DFT results

## crystalline Zr3AlN4 on amorphous ZrO2 with 4.5 O/nm² between them
r2SCAN results
remark: a learned potential made the glass
vacuum WF of the gate electrode with the dielectric removed: 5.323 eV

## P3121 Se(10-10) on C2/m In2Ge2O7(010)
r²SCAN+rVV10 results
interface separation energy: 0.58 J/m2
smallest cross-interface atomic separation: 2.54 Å
interface dipole potential step ΔV: -0.96 eV

## ZnAs2(100) grown on Sb2Se3(101)
r²SCAN+rVV10 results
interface separation energy: 0.39 J/m2
smallest cross-interface atomic separation: 2.51 Å
interface dipole potential step ΔV: -0.32 eV

## YNbO4(010) grown on rhombohedral Ga2O3(01-12)
r²SCAN+rVV10 results
interface separation energy: 2.10 J/m2
smallest cross-interface atomic separation: 1.94 Å
interface dipole potential step ΔV: -0.24 eV